Calculated properties

Ga₀.₁₁₁Al₀.₈₈₉Sb (space group No. 216), disordered solid solution
functional: r2SCAN+rVV10
formation energy: -0.2 eV per atom

Sn₃F₈ (tritin octafluoride) (space group No. 14), small hole polaron
functional: r2SCAN+rVV10
trapping energy: 1.03 eV
level above valence band: 2.40 eV
distortion energy: 1.37 eV
hopping barrier: 0.30 eV

Nb4Mo3Ru (space group Pmmm), (010) surface, ending in Nb2Mo2 over Nb2MoRu
functional: r²SCAN
work function: 4.5 eV

phenakite-type FLiBe(213̄1), Li termination above Li and 3 F, from the bulk band edges
functional: r²SCAN
electron affinity: 0.6 eV

Li₄SeO₅ (space group No. 15), native O interstitial (Oᵢ)
functional: r2SCAN with HSE06 band edges
unpaired electrons (charge +2): 0.00
unpaired electrons (charge +1): 1
unpaired electrons (charge 0): 0.00
unpaired electrons (charge -1): 1
unpaired electrons (charge -2): 0.00

Mg₀.₅Zn₀.₅SiN₂ (space group No. 33), disordered solid solution
functional: HSE06
calculated band gap: 5.1 eV

enargite Cu₃AsS₄(100), CuAsS₂ termination above Cu₂S₂, from the bulk band edges
functional: HSE06
electron affinity: 5.1 eV

Ba3Si4P6 (space group P21/m), O on P's site, site 4f at 0.29 0.0 0.18, in the growth that favours it most
functional: r2SCAN with HSE06 band edges
formation energy with Fermi level in mid gap: 0.90 eV